Calculated properties

Task: estimate the DD-RSH-CAM result for the P_{N} defect in beta-silicon nitride (6h Wyckoff site, 3 Si neighbours, mean distance 1.74 Å) (remark: this charge state isn't settled).
Answer: shortest P–Si bond length, q = +1 2.11 Å, P displacement from the ideal lattice site, charge state +1 0.21 Å, shortest P–Si bond length, q = 0 2.09 Å, P displacement from the ideal lattice site, charge state 0 0.74 Å, shortest P–Si bond length, q = -2 2.11 Å and P displacement from the ideal lattice site, charge state -2 0.74 Å